BaSrHfSnO6 (P4/n, No. 85) was studied in r2SCAN, where its ΔE_f equals -3.1 eV per atom. Tl2LiSbI6 (Fm-3m) (on the lattice of Cs2LiSbI6) was studied in PBEsol, where its directionally averaged hole effective mass (harmonic mean) equals 1.324 m₀.